Calculated properties

Calculations on SnHgSe2 (Cm) with r²SCAN yield a mean distance from the Sn site to its 4 nearest neighbours of 2.773 Å.
With HSE, we obtain for Ba2SnSe2S2 (P21/m) a mean distance from the Sn site to its 4 nearest neighbours of 2.447 Å.
Calculations on monoclinic MgSnS$_{3}$ (C2/c) with r²SCAN yield a mean distance from the Sn site to its 4 nearest neighbours of 2.408 Å.
Calculations on Li2BaSnSTeSe2 (Cm) with HSE yield a mean distance from the Sn site to its 4 nearest neighbours of 2.545 Å.
Calculations on SnTaNbTe6 (Cm) with r²SCAN+rVV10 yield a mean distance from the Sn site to its 4 nearest neighbours of 3.101 Å.
With r²SCAN+rVV10, we obtain for CuSnS3 (P21/m) a mean distance from the Sn site to its 4 nearest neighbours of 2.409 Å.
Calculations on monoclinic Y$_{2}$WMoSn$_{2}$C (Cm) with r²SCAN yield a mean distance from the Sn site to its 4 nearest neighbours of 2.824 Å.
Calculations on monoclinic SnF$_{4}$ (C2/c) with r²SCAN+D3(BJ) yield a mean distance from the Sn site to its 4 nearest neighbours of 2.080 Å.